DFT results

When TaNbSn2S4Se4 (P-1) is calculated with TM, the density of states within about 0.4 eV of the Fermi energy is 0.358 states/eV per atom.

When Y2PbTe4(001) surface (C2/m) (slab thickness = 13.6 Å) is calculated with HSE12+SOC, the electron affinity χ is 5.00 eV.

We ran HSE06 on CsRbHOCl (Cm) and found that its calculated largest spacing between adjacent energy levels near the Fermi level is 4.679 eV and its calculated E_LUMO − E_HOMO is 4.679 eV.

We ran WC on Ti3W4(0001) surface (R-3m) (slab thickness = 6.3 Å) and found that its density of states within about 0.2 eV of the Fermi energy is 1.431 states/eV per atom.